DFT results

Calculations on Rb₃TcO₄ in I-42m, no. 121 with HSE06 yield a lattice parameter along the a axis of 6.414 Å, a cell parameter along the c axis of 8.424 Å, a ρ of 4.009 g/cm³, a mean nearest-neighbor separation of 2.181 Å, a shortest Rb nearest-neighbour distance of 2.784 Å and a distance from rubidium to the furthest atom in its first coordination sphere of 2.903 Å.
With r²SCAN+D3(BJ), we obtain for La2PbI2 in R-3m (+1% biaxial strain in the (001) plane) an electron effective mass of 0.44 m₀.